bare wurtzite ZnO(10-10), C atom (in C2H3O2; bonded to 2 O and C) of reacted acetic acid (split into C2H3O2 (on Zn) and H (on O)), coverage 0.75 per nm²
functional: r2SCAN+rVV10
remark: other products may be lower
shortest C–O bond length: 1.26 Å
maximum C–O bond length: 1.27 Å
d(C–C): 1.50 Å
height along the surface normal, measured from the adsorbate-free slab's topmost heavy atom: 2.4 Å